formula & symmetry & system & functional & remark & result \\
\hline
anti-K2NiF4-type Ca4Sb2O & - & H_i & r²SCAN+rVV10 with HSE06 band edges & - & (-/+) CTL above the VBM 0.54 eV; (-/+) CTL below the CBM 1.00 eV \\
ScVO2(SeO3)2 & P2_1/c & Mo_V & r²SCAN with HSE06 band edges & - & (-/0) CTL above the VBM 3.79 eV; (-/0) CTL below the CBM 0.17 eV \\
ordered InAs0.75P0.25 & P-43m & H_i & DD-RSH-CAM & - & (0/+) CTL above the VBM 0.71 eV; (0/+) CTL below the CBM 0.00 eV \\
ZnInGaO4 & R3m & V_O, site 3a at 0 0 0.36 & DD-RSH-CAM & further charges may be stable & (0/2+) CTL above the VBM 3.84 eV; (0/2+) CTL below the CBM 0.63 eV \\
alpha-Al2O3 & - & Hf_Al-La_Al pair & r²SCAN & - & (+/2+) CTL above the VBM -0.09 eV; (0/+) CTL above the VBM 5.76 eV; (-/0) CTL above the VBM 6.55 eV \\
SrZnO2 & Pnma & Dy_Sr & r²SCAN with HSE06 band edges & 4f levels left out & (0/+) CTL above the VBM 3.82 eV; (0/+) CTL below the CBM 0.03 eV \\
ordered W0.5Mo0.5Se2 & P-6m2 & F_Se, site 2g at 0 0 0.37 & HSE & - & (0/+) CTL above the VBM 0.47 eV; (0/+) CTL below the CBM 0.95 eV \\
In3AlP4 & P-43m & Al vacancy & HSE & - & (+/3+) CTL above the VBM 0.51 eV; (+/3+) CTL below the CBM 1.50 eV; (3-/+) CTL above the VBM 1.28 eV; (3-/+) CTL below the CBM 0.72 eV \\